DFT results

Q: What does GGA-PBEsol give for ZrGa2Al3 in C2/c?
A: The V/N is 16.8 Å³ per atom.

Q: What does r2SCAN meta-GGA give for a Cu-for-Ag substitution (Cu$_\text{Ag}$) in SnAg$_{2}$BeTe$_{4}$ in I-42m (substituted fraction x = 1/8)?
A: The cell parameter a is 6.088 Å, the unit-cell parameter c is 12.91 Å, the ⟨d⟩ from the doped site to its 4 NNs is 2.586 Å and the change in average atomic volume is -1.455 %.

Q: What does HSE06 hybrid DFT give for neutral H at an interstitial site (H$_\text{i}$) in MoTa$_{5}$N$_{6}$ in P31m (36-atom supercell, referenced to the pure elements) (remark: doubtful: it includes the strain energy of another functional's geometry)?
A: The ΔE$_{f}$ is 1.18 eV.

Q: What does rVV10 give for NiMgO$_{3}$ in R-3 (remark: doubtful)?
A: The directionally averaged hole effective mass (harmonic mean) is 4.641 m0.